| crystal | symmetry | functional | result |
|---|---|---|---|
| C9H7AgBF4N7 | P21/m | r2SCAN+rVV10 shifted to the HSE06 gap | refractive index in the long-wavelength limit 1.74; optical dielectric constant 3.04; index of refraction at 589 nm 1.78; long-wavelength refractive-index anisotropy 0.402; Δn(589 nm) 0.453; Vd 23 |
| Ra3CdTa2O9 | P-3m1 | r2SCAN shifted to the HSE06 gap | refractive index in the long-wavelength limit 2.06; optical dielectric constant 4.23; index of refraction at 589 nm 2.10; long-wavelength refractive-index anisotropy 0.016; Δn(589 nm) 0.017; Vd 37 |
| MgAlCrS4 | Imma | r2SCAN shifted to the HSE06 gap | refractive index in the long-wavelength limit 2.49; optical dielectric constant 6.19; index of refraction at 589 nm 2.69; long-wavelength refractive-index anisotropy 0.036; Δn(589 nm) 0.020; direct absorption onset at α = 1 μm⁻¹ 2.60 eV |
| Ba₄Bi₂O | I4mm | r2SCAN+rVV10 shifted to the HSE06 gap | refractive index in the long-wavelength limit 2.97; optical dielectric constant 8.84; index of refraction at 589 nm 3.67; long-wavelength refractive-index anisotropy 0.068; Δn(589 nm) 0.480; direct absorption onset at α = 1 μm⁻¹ 1.09 eV |